DFT results

PET-OMAD-S (machine-learned potential) predicts that trigonal As$_2$B$_3$GaSb$_2$ in P3m1, #156 (at 8 GPa) has a volume of 16.6 Å³ per atom.